Simulation summary

InGaPAs (space group Pmm2) was studied in DFT-LDA, where its compression modulus equals 72 GPa.
In2SbAlN4 (space group I-4) was studied in GGA-PBEsol (remark: doubtful: the cell is unstable against strain in DFT), where its C11 equals 175.3 GPa, its C12 equals 112.5 GPa, its C13 equals 114.4 GPa, its C33 equals 176.4 GPa and its C44 equals -464.4 GPa.
Within PET-OMAD-S+D3(BJ) (machine-learned potential), 1T-hafnium(IV) selenide (space group P3̄m1) is found to have an average volume per atom of 22.5 Å^3/atom.
indium copper gallium oxide (InCuGa₂O₄) (space group P6̄m2) was studied in GGA-PBEsol, where its average volume per atom equals 11.8 Å^3/atom.